{"formula": "Hf6InSb", "sg": "Pm-3", "xc": "vdW-DF2", "mean density of states in a window of roughly ±0.4 eV centred on E_F [states/eV per atom]": 1.178}
{"formula": "ordered Mg₀.₇₅Zn₀.₂₅Se₀.₆₂₅S₀.₁₂₅Te₀.₂₅", "sg": "Fmm2", "xc": "HSE06 hybrid DFT", "crystallographic density D_x [g cm⁻³]": 3.748, "mean nearest-neighbor separation [Å]": 2.536, "a-axis length [Å]": 8.419, "b-axis length [Å]": 8.481, "lattice constant c [Å]": 23.80, "mean Se–neighbor distance (4 nearest neighbors) [Å]": 2.565}
{"formula": "CeInPt₄", "sg": "F4̄3m", "xc": "HSE06 hybrid DFT", "computed band gap [eV]": 0.00, "expt.": "band gap = 0 eV (cubic, a metal, no gap)"}
{"formula": "CdHg2S2Se", "sg": "Cmc21", "case": "Cl substituting for Se, 1 in 6", "xc": "PET-OMat-S (machine-learned potential)", "substitutional energy [eV]": -0.86}